DFT results

- Al$_{3}$GaBAs$_{5}$ (#160): GFN1-xTB (tight binding) (remark: doubtful: the cell and its end members may not have kept one structure) mixing energy relative to Ga$_{4}$BAs$_{5}$ and Al$_{4}$BAs$_{5}$ in the R3m structure -16.22 meV atom⁻¹